{"formula": "ordered Ta0.5Nb0.5Co3", "sg": "P-6m2", "xc": "GGA-PBEsol", "enthalpy of formation [eV/atom]": -0.25}
{"formula": "Tl6ClBr5", "sg": "C2/m", "xc": "DFT-LDA", "remark": "doubtful: it includes the strain energy of another functional's geometry", "enthalpy of formation [eV/atom]": -1.02}
{"formula": "ordered CdSe0.5Te0.5", "sg": "R3m", "xc": "GGA-PBE", "enthalpy of formation [eV/atom]": -0.53}
{"formula": "W2Nb2Se3Te5", "sg": "P3m1", "xc": "DFT-LDA", "remark": "doubtful: it includes the strain energy of another functional's geometry", "enthalpy of formation [eV/atom]": -0.43}
{"formula": "Sn2CGe", "sg": "R3m", "xc": "DFT-LDA", "enthalpy of formation [eV/atom]": 0.69}
{"formula": "Mg3CdZn2Te6", "sg": "P3m1", "xc": "GGA-PBEsol", "enthalpy of formation [eV/atom]": -0.59}
{"formula": "Na2V3O8", "sg": "P4bm", "xc": "PBE+U", "enthalpy of formation [eV/atom]": -2.36}
{"formula": "HfGeO4", "sg": "P4/nbm", "xc": "SevenNet-0 (machine-learned potential)", "enthalpy of formation [eV/atom]": -2.61}
{"formula": "Fe4CdB4Pb", "sg": "Cmmm", "xc": "GGA-PBE", "enthalpy of formation [eV/atom]": 0.00}
{"formula": "Ba3Zr2Te7", "sg": "I4/mmm", "xc": "GGA-PBEsol", "enthalpy of formation [eV/atom]": -1.22}
{"formula": "Mn2FeNi9", "sg": "P4/mmm", "xc": "GGA-PBEsol", "remark": "doubtful: it includes the strain energy of another functional's geometry", "enthalpy of formation [eV/atom]": -0.08}
{"formula": "stannite-type copper manganese tin sulfide", "xc": "GGA-PBE", "remark": "doubtful: it includes the strain energy of another functional's geometry", "enthalpy of formation [eV/atom]": -0.40}